Simulation summary

[r²SCAN with spin–orbit coupling] C2H9NO6P2 [P-1], electron carriers: Seebeck coefficient at 600 K and a carrier concentration of 1e+18 cm⁻³ = -549 μV K⁻¹, Seebeck coefficient at 600 K and a carrier concentration of 1e+19 cm⁻³ = -352 μV K⁻¹, Seebeck coefficient at 600 K and a carrier concentration of 1e+20 cm⁻³ = -167 μV K⁻¹, Seebeck coefficient at 600 K and a carrier concentration of 1e+21 cm⁻³ = -42 μV K⁻¹
[HSE06 with spin–orbit coupling] AlScSr2O5 [Ima2], electron carriers: Seebeck coefficient at 600 K and a carrier concentration of 1e+18 cm⁻³ = -500 μV K⁻¹, Seebeck coefficient at 600 K and a carrier concentration of 1e+19 cm⁻³ = -304 μV K⁻¹, Seebeck coefficient at 600 K and a carrier concentration of 1e+20 cm⁻³ = -129 μV K⁻¹
[r²SCAN with spin–orbit coupling] Ag2TeS3 [Cc], electrons: Seebeck coefficient at 600 K and a carrier concentration of 1e+18 cm⁻³ = -652 μV K⁻¹, Seebeck coefficient at 600 K and a carrier concentration of 1e+19 cm⁻³ = -454 μV K⁻¹, Seebeck coefficient at 600 K and a carrier concentration of 1e+20 cm⁻³ = -261 μV K⁻¹, Seebeck coefficient at 600 K and a carrier concentration of 1e+21 cm⁻³ = -91 μV K⁻¹
[r²SCAN with spin–orbit coupling] primitive-mixed CuAu SnZnCu2S4, electron carriers (remark: The undoped crystal's own electrons and holes change the coefficient by 10 μV/K or more up to 10¹⁸ per cm³ at 300 K, up to 10¹⁹ at 600 K and up to 10²⁰ at 900 K, and the second set's often at heavier doping and lower temperature too. Those values hang on the gap, and on giving electrons and holes the same relaxation time. r2SCAN usually makes a gap too narrow. HSE06 gives these bands a gap of 0.98 eV): Seebeck coefficient at 600 K and a carrier concentration of 1e+18 cm⁻³ = -101 μV K⁻¹, Seebeck coefficient at 600 K and a carrier concentration of 1e+19 cm⁻³ = -176 μV K⁻¹, Seebeck coefficient at 600 K and a carrier concentration of 1e+20 cm⁻³ = -106 μV K⁻¹
[r²SCAN with spin–orbit coupling] chalcopyrite CuAlS2 [I-42d], holes: Seebeck coefficient at 600 K and a carrier concentration of 1e+18 cm⁻³ = 727 μV K⁻¹, Seebeck coefficient at 600 K and a carrier concentration of 1e+19 cm⁻³ = 529 μV K⁻¹, Seebeck coefficient at 600 K and a carrier concentration of 1e+20 cm⁻³ = 338 μV K⁻¹, Seebeck coefficient at 600 K and a carrier concentration of 1e+21 cm⁻³ = 180 μV K⁻¹
[r²SCAN with spin–orbit coupling] Cu3TaSe2S2 [Cmm2], electrons: Seebeck coefficient at 600 K and a carrier concentration of 1e+18 cm⁻³ = -710 μV K⁻¹, Seebeck coefficient at 600 K and a carrier concentration of 1e+19 cm⁻³ = -512 μV K⁻¹, Seebeck coefficient at 600 K and a carrier concentration of 1e+20 cm⁻³ = -315 μV K⁻¹, Seebeck coefficient at 600 K and a carrier concentration of 1e+21 cm⁻³ = -126 μV K⁻¹
[r²SCAN with spin–orbit coupling] K3B6O10Cl [R3m], electron carriers: Seebeck coefficient at 600 K and a carrier concentration of 1e+18 cm⁻³ = -505 μV K⁻¹, Seebeck coefficient at 600 K and a carrier concentration of 1e+19 cm⁻³ = -309 μV K⁻¹, Seebeck coefficient at 600 K and a carrier concentration of 1e+20 cm⁻³ = -132 μV K⁻¹
[HSE06 with spin–orbit coupling] GaZn2AgS4 [I-42m], electron carriers: Seebeck coefficient at 600 K and a carrier concentration of 1e+18 cm⁻³ = -378 μV K⁻¹, Seebeck coefficient at 600 K and a carrier concentration of 1e+19 cm⁻³ = -190 μV K⁻¹, Seebeck coefficient at 600 K and a carrier concentration of 1e+20 cm⁻³ = -60 μV K⁻¹
[HSE06 with spin–orbit coupling] ZrSrSe3 [Pnma], holes in the valence band: Seebeck coefficient at 600 K and a carrier concentration of 1e+18 cm⁻³ = 484 μV K⁻¹, Seebeck coefficient at 600 K and a carrier concentration of 1e+19 cm⁻³ = 292 μV K⁻¹, Seebeck coefficient at 600 K and a carrier concentration of 1e+20 cm⁻³ = 130 μV K⁻¹, Seebeck coefficient at 600 K and a carrier concentration of 1e+21 cm⁻³ = 46 μV K⁻¹
[HSE06 with spin–orbit coupling] TaAgF6 [R-3], holes in the valence band (remark: The holes are so heavy that they may hop rather than move in bands, which the calculation assumes): Seebeck coefficient at 600 K and a carrier concentration of 1e+18 cm⁻³ = 878 μV K⁻¹, Seebeck coefficient at 600 K and a carrier concentration of 1e+19 cm⁻³ = 680 μV K⁻¹, Seebeck coefficient at 600 K and a carrier concentration of 1e+20 cm⁻³ = 482 μV K⁻¹, Seebeck coefficient at 600 K and a carrier concentration of 1e+21 cm⁻³ = 282 μV K⁻¹
[HSE06 with spin–orbit coupling] ordered ZrSe0.5S1.5 [Pmn2_1], holes in the valence band: Seebeck coefficient at 600 K and a carrier concentration of 1e+18 cm⁻³ = 617 μV K⁻¹, Seebeck coefficient at 600 K and a carrier concentration of 1e+19 cm⁻³ = 421 μV K⁻¹, Seebeck coefficient at 600 K and a carrier concentration of 1e+20 cm⁻³ = 238 μV K⁻¹, Seebeck coefficient at 600 K and a carrier concentration of 1e+21 cm⁻³ = 86 μV K⁻¹
[r²SCAN with spin–orbit coupling] RbVO2(SO4)·3H2O [P21], electrons (remark: The electrons are so heavy that they may hop rather than move in bands, which the calculation assumes): Seebeck coefficient at 600 K and a carrier concentration of 1e+18 cm⁻³ = -794 μV K⁻¹, Seebeck coefficient at 600 K and a carrier concentration of 1e+19 cm⁻³ = -595 μV K⁻¹, Seebeck coefficient at 600 K and a carrier concentration of 1e+20 cm⁻³ = -396 μV K⁻¹, Seebeck coefficient at 600 K and a carrier concentration of 1e+21 cm⁻³ = -192 μV K⁻¹
[HSE06 with spin–orbit coupling] La2O4 [C2/m], electron carriers: Seebeck coefficient at 600 K and a carrier concentration of 1e+18 cm⁻³ = -654 μV K⁻¹, Seebeck coefficient at 600 K and a carrier concentration of 1e+19 cm⁻³ = -456 μV K⁻¹, Seebeck coefficient at 600 K and a carrier concentration of 1e+20 cm⁻³ = -264 μV K⁻¹, Seebeck coefficient at 600 K and a carrier concentration of 1e+21 cm⁻³ = -119 μV K⁻¹
[r²SCAN with spin–orbit coupling] SnGa2MgAs4 [I-42m], electron carriers: Seebeck coefficient at 600 K and a carrier concentration of 1e+18 cm⁻³ = -259 μV K⁻¹, Seebeck coefficient at 600 K and a carrier concentration of 1e+19 cm⁻³ = -122 μV K⁻¹, Seebeck coefficient at 600 K and a carrier concentration of 1e+20 cm⁻³ = -94 μV K⁻¹
[HSE06 with spin–orbit coupling] TlSe-type InTlTe2, electron carriers: Seebeck coefficient at 600 K and a carrier concentration of 1e+18 cm⁻³ = -583 μV K⁻¹, Seebeck coefficient at 600 K and a carrier concentration of 1e+19 cm⁻³ = -386 μV K⁻¹, Seebeck coefficient at 600 K and a carrier concentration of 1e+20 cm⁻³ = -200 μV K⁻¹, Seebeck coefficient at 600 K and a carrier concentration of 1e+21 cm⁻³ = -60 μV K⁻¹
[HSE06 with spin–orbit coupling] In2BiS4 [Imma], electron carriers: Seebeck coefficient at 600 K and a carrier concentration of 1e+18 cm⁻³ = -8 μV K⁻¹, Seebeck coefficient at 600 K and a carrier concentration of 1e+19 cm⁻³ = -8 μV K⁻¹, Seebeck coefficient at 600 K and a carrier concentration of 1e+20 cm⁻³ = -8 μV K⁻¹, Seebeck coefficient at 600 K and a carrier concentration of 1e+21 cm⁻³ = -6 μV K⁻¹
[r²SCAN with spin–orbit coupling] TmNaS2 [R-3m], electron carriers: Seebeck coefficient at 600 K and a carrier concentration of 1e+18 cm⁻³ = -626 μV K⁻¹, Seebeck coefficient at 600 K and a carrier concentration of 1e+19 cm⁻³ = -429 μV K⁻¹, Seebeck coefficient at 600 K and a carrier concentration of 1e+20 cm⁻³ = -236 μV K⁻¹, Seebeck coefficient at 600 K and a carrier concentration of 1e+21 cm⁻³ = -84 μV K⁻¹
[r²SCAN with spin–orbit coupling] high quartz (SiO2), electron carriers: Seebeck coefficient at 600 K and a carrier concentration of 1e+18 cm⁻³ = -501 μV K⁻¹, Seebeck coefficient at 600 K and a carrier concentration of 1e+19 cm⁻³ = -306 μV K⁻¹, Seebeck coefficient at 600 K and a carrier concentration of 1e+20 cm⁻³ = -129 μV K⁻¹
[r²SCAN with spin–orbit coupling] orthorhombic Ga2Se3, holes in the valence band (remark: The undoped crystal's own electrons and holes change the coefficient by 10 μV/K or more up to 10¹⁸ per cm³ at 900 K, and the second set's often at heavier doping and lower temperature too. Those values hang on the gap, and on giving electrons and holes the same relaxation time. r2SCAN usually makes a gap too narrow. HSE06 gives these bands a gap of 1.61 eV): Seebeck coefficient at 600 K and a carrier concentration of 1e+18 cm⁻³ = 637 μV K⁻¹, Seebeck coefficient at 600 K and a carrier concentration of 1e+19 cm⁻³ = 439 μV K⁻¹, Seebeck coefficient at 600 K and a carrier concentration of 1e+20 cm⁻³ = 245 μV K⁻¹, Seebeck coefficient at 600 K and a carrier concentration of 1e+21 cm⁻³ = 76 μV K⁻¹
[HSE06 with spin–orbit coupling] Bi2CaO4 [C2/m], electron carriers: Seebeck coefficient at 600 K and a carrier concentration of 1e+18 cm⁻³ = -519 μV K⁻¹, Seebeck coefficient at 600 K and a carrier concentration of 1e+19 cm⁻³ = -322 μV K⁻¹, Seebeck coefficient at 600 K and a carrier concentration of 1e+20 cm⁻³ = -143 μV K⁻¹
[HSE06 with spin–orbit coupling] WBa2O3F4 [Cc], electron carriers: Seebeck coefficient at 600 K and a carrier concentration of 1e+18 cm⁻³ = -748 μV K⁻¹, Seebeck coefficient at 600 K and a carrier concentration of 1e+19 cm⁻³ = -549 μV K⁻¹, Seebeck coefficient at 600 K and a carrier concentration of 1e+20 cm⁻³ = -350 μV K⁻¹, Seebeck coefficient at 600 K and a carrier concentration of 1e+21 cm⁻³ = -144 μV K⁻¹
[r²SCAN with spin–orbit coupling] InSiTe [R-3m], electrons (remark: The undoped crystal's own electrons and holes change the coefficient by 10 μV/K or more up to 10¹⁸ per cm³ at 600 K and up to 10¹⁹ at 900 K, and the second set's often at heavier doping and lower temperature too. Those values hang on the gap, and on giving electrons and holes the same relaxation time. r2SCAN usually makes a gap too narrow. HSE06 gives these bands a gap of 0.78 eV): Seebeck coefficient at 600 K and a carrier concentration of 1e+18 cm⁻³ = -501 μV K⁻¹, Seebeck coefficient at 600 K and a carrier concentration of 1e+19 cm⁻³ = -336 μV K⁻¹, Seebeck coefficient at 600 K and a carrier concentration of 1e+20 cm⁻³ = -188 μV K⁻¹, Seebeck coefficient at 600 K and a carrier concentration of 1e+21 cm⁻³ = -67 μV K⁻¹
[r²SCAN with spin–orbit coupling] InPt2Hf2Sb [I-42d], electron carriers (remark: The undoped crystal's own electrons and holes change the coefficient by 10 μV/K or more up to 10¹⁸ per cm³ at 900 K, and the second set's often at heavier doping and lower temperature too. Those values hang on the gap, and on giving electrons and holes the same relaxation time. HSE06 gives these bands a gap of 1.10 eV): Seebeck coefficient at 600 K and a carrier concentration of 1e+18 cm⁻³ = -669 μV K⁻¹, Seebeck coefficient at 600 K and a carrier concentration of 1e+19 cm⁻³ = -472 μV K⁻¹, Seebeck coefficient at 600 K and a carrier concentration of 1e+20 cm⁻³ = -276 μV K⁻¹, Seebeck coefficient at 600 K and a carrier concentration of 1e+21 cm⁻³ = -100 μV K⁻¹
[HSE06 with spin–orbit coupling] Rb5SiO5H [C2/m], electron carriers: Seebeck coefficient at 600 K and a carrier concentration of 1e+18 cm⁻³ = -483 μV K⁻¹, Seebeck coefficient at 600 K and a carrier concentration of 1e+19 cm⁻³ = -288 μV K⁻¹, Seebeck coefficient at 600 K and a carrier concentration of 1e+20 cm⁻³ = -115 μV K⁻¹